GGA-PBEsol gives InGaAl₂Sb₄ [I4̄, #82] a harmonic mean of the directional hole effective masses of 0.100 mₑ, a G_VRH of 27.16 GPa, an isotropic Young's modulus in the Voigt–Reuss–Hill (VRH) scheme of 69.05 GPa, a C11 of 75.20 GPa and a C12 of 37.68 GPa.
GGA-PBEsol predicts that MgZnNa₂F₆ [Fm3̄m, #225] (remark: doubtful) has a harmonic mean of the directional hole effective masses of 4.690 mₑ.
r²SCAN gives Al₇As₅Sb₂ [R3m, #160] a harmonic mean of the directional hole effective masses of 0.310 mₑ.
DFT-LDA predicts that CsLiO [P4/nmm] has a harmonic mean of the directional hole effective masses of 1.711 mₑ.